crystal & system & functional & remark & valence band edge E$_v$ at the zone centre relative to the vacuum above the top surface [eV] & VBM weight on layer 1 from the bottom [%] & VBM weight on layer 2 from the bottom [%] & VBM weight on layer 3 from the bottom [%] & VBM weight on layer 4 from the bottom [%] & VBM weight on layer 5 from the bottom [%] \\
\hline
a 5-layer stack of MoS2 in AbA BaB AbA BaB AbA stacking & sites lettered from the bottom, anions in capitals & HSE06 on r2SCAN+rVV10 geometries & not checked against measurements & -5.774 & 6 & 26 & 38 & 26 & 6 \\